Within r2SCAN meta-GGA, the (111) surface of Fe3Co8Ni12B6 (space group Fm-3m) (remark: on the Co side of (111), O next to Fe, H to Co, Fe and Ni) is found to have a final-state energy for H$_{2}$O dissociation onto adjacent sites (r2SCAN) of -0.30 eV.

Within r2SCAN meta-GGA, the (1 1 0) facet of rocksalt MnN (remark: on (110), O next to Mn, H to N) is found to have a final-state energy for H$_{2}$O dissociation onto adjacent sites (r2SCAN) of -1.03 eV.

Within r2SCAN meta-GGA, the (0001) facet of Li$_{6}$Nb$_{7}$O$_{14}$ (space group P6$_{3}$/m) (remark: on (0001), O next to Li, H to O) is found to have a final-state energy for H$_{2}$O dissociation onto adjacent sites (r2SCAN) of -0.84 eV.

Within r2SCAN meta-GGA, the (1 1 1) facet of FeNiB (space group Fmmm) (remark: on (111), O next to Fe and Ni, H to B, Fe and Ni) is found to have a final-state energy for H$_{2}$O dissociation onto adjacent sites (r2SCAN) of -0.70 eV.

Within r2SCAN meta-GGA, the (0 0 1) facet of TiW$_{2}$Au (space group P4$_{2}$/mmc) (remark: on (001), O next to Ti, H to Ti and W) is found to have a final-state energy for H$_{2}$O dissociation onto adjacent sites (r2SCAN) of -2.55 eV.

The (0001) facet of Hf$_{2}$Ti$_{4}$HgC$_{4}$Cl$_{3}$ (space group P$\bar{3}$m1) was studied in r2SCAN meta-GGA (remark: on the Cl side of (0001), O next to Ti, H to C), where its final-state energy for H$_{2}$O dissociation onto adjacent sites (r2SCAN) equals -1.19 eV.

The (111) surface of VBr3 (space group Fddd) was studied in r2SCAN meta-GGA (remark: on (111), O next to V, H to Br), where its final-state energy for H$_{2}$O dissociation onto adjacent sites (r2SCAN) equals -0.01 eV.

Within r2SCAN meta-GGA, the (1 1 1) facet of Ni$_{3}$PtN (space group Pm$\bar{3}$m) (remark: on (111), O next to Ni, H to Pt) is found to have a final-state energy for H$_{2}$O dissociation onto adjacent sites (r2SCAN) of -1.44 eV.

Within r2SCAN meta-GGA, the (0 0 1) facet of Nb$_{3}$Bi (space group P4/nmm) (remark: on (001), O next to Bi, H to Nb) is found to have a final-state energy for H$_{2}$O dissociation onto adjacent sites (r2SCAN) of 1.75 eV.

Within r2SCAN meta-GGA, the (0001) surface of Hf3Si2N6 (space group R-3m) (remark: on (0001), O next to Si, H to N) is found to have a final-state energy for H$_{2}$O dissociation onto adjacent sites (r2SCAN) of -1.73 eV.

The (0 1 1) facet of Pt$_{4}$Cu$_{2}$ZnAl (space group Cmmm) was studied in r2SCAN meta-GGA (remark: on (011), O next to Al and Cu, H to Pt), where its final-state energy for H$_{2}$O dissociation onto adjacent sites (r2SCAN) equals -0.91 eV.

The (1 1 3) facet of LiPt$_{8}$Cu$_{15}$ (space group Fmmm) was studied in r2SCAN meta-GGA (remark: on the LiPt4Cu7 side of (113), O next to Cu, Li and Pt, H to Cu and Pt), where its final-state energy for H$_{2}$O dissociation onto adjacent sites (r2SCAN) equals -0.95 eV.

The (10$\bar{1}$2) facet of ScHf$_{2}$N$_{3}$ (space group P$\bar{3}$m1) was studied in r2SCAN meta-GGA (remark: on (10−12), O next to Sc, H to N), where its final-state energy for H$_{2}$O dissociation onto adjacent sites (r2SCAN) equals -0.78 eV.

Within r2SCAN meta-GGA, the (0001) surface of Ti2NbAu2B4 (space group P-3m1) (remark: on (0001), O next to Au, H to Au and Ti) is found to have a final-state energy for H$_{2}$O dissociation onto adjacent sites (r2SCAN) of 0.80 eV.

The (0 0 1) facet of Ta$_{4}$V$_{3}$B$_{4}$C$_{4}$ (space group Immm) was studied in r2SCAN meta-GGA (remark: on (001), O next to Ta, H to C), where its final-state energy for H$_{2}$O dissociation onto adjacent sites (r2SCAN) equals -0.24 eV.

The (1 0 0) facet of Ruddlesden-Popper Ca$_{3}$Ru$_{2}$O$_{7}$ was studied in r2SCAN meta-GGA (remark: on (100), O next to Ca, H to O), where its final-state energy for H$_{2}$O dissociation onto adjacent sites (r2SCAN) equals -1.30 eV.

The (0001) facet of Ti$_{25}$N$_{26}$ (space group R$\bar{3}$m) was studied in r2SCAN meta-GGA (remark: on (0001), O next to Ti, H to N), where its final-state energy for H$_{2}$O dissociation onto adjacent sites (r2SCAN) equals -1.12 eV.

The (1 1 1) facet of IrCu (space group Fd$\bar{3}$m) was studied in r2SCAN meta-GGA (remark: on the IrCu3 side of (111), next to Cu and Ir), where its final-state energy for H$_{2}$O dissociation onto adjacent sites (r2SCAN) equals -0.79 eV.

The (0001) facet of Ta$_{6}$Au$_{5}$C$_{4}$ (space group P$\bar{3}$m1) was studied in r2SCAN meta-GGA (remark: on (0001), next to Au), where its final-state energy for H$_{2}$O dissociation onto adjacent sites (r2SCAN) equals 0.93 eV.

The (101) surface of CoNiSi4 (space group P4/mmm) was studied in r2SCAN meta-GGA (remark: on (101), O next to Si, H to Ni and Si), where its final-state energy for H$_{2}$O dissociation onto adjacent sites (r2SCAN) equals -0.91 eV.

The (3 0 1) facet of Co$_{2}$Ni$_{2}$Pt$_{5}$ (space group P4/mmm) was studied in r2SCAN meta-GGA (remark: on (301), next to Ni and Pt), where its final-state energy for H$_{2}$O dissociation onto adjacent sites (r2SCAN) equals -0.68 eV.

The (1 2 1) facet of Mn$_{2}$Ga$_{3}$ (space group P4/m) was studied in r2SCAN meta-GGA (remark: on (121), O next to Ga and Mn, H to Mn), where its final-state energy for H$_{2}$O dissociation onto adjacent sites (r2SCAN) equals -0.61 eV.

Within r2SCAN meta-GGA, the (1 1 1) facet of CaPt$_{12}$Zn$_{3}$ (space group Im$\bar{3}$m) (remark: on (111), O next to Ca and Pt, H to Pt) is found to have a final-state energy for H$_{2}$O dissociation onto adjacent sites (r2SCAN) of -0.68 eV.

Within r2SCAN meta-GGA, the (001) surface of Ta5Nb4Mo3B4C8 (space group Amm2) (remark: on the first side of (001), O next to Nb, H to C) is found to have a final-state energy for H$_{2}$O dissociation onto adjacent sites (r2SCAN) of -0.35 eV.